Calculated properties

Formula & Case & Theory & Remark & Shortest bond from adsorbate Al to surface N [Å] \\
\hline
AlMe2Cl adsorbed on TiN(111), with a full layer of NH in the places of the next N & molecular adsorbate, areal density 1.08 nm⁻² & vdW-DF2 & an idealized termination; a bond of the surface opens & 1.99 \\